PET-OMAD-S (machine-learned potential) run on AgAlS2 in P3m1, -1% biaxial strain in the (10-10) plane finished: strain energy per atom = 1.863 meV atom⁻¹, direction-averaged in-plane stress σip (positive for tension) = -1.677 GPa
PBEsol0 run on cubic S₂Ti, (110)-plane biaxial strain: -2.25%, cell clamped out of plane finished: strain energy per atom = 9.542 meV atom⁻¹, direction-averaged in-plane stress σip (positive for tension) = -3.709 GPa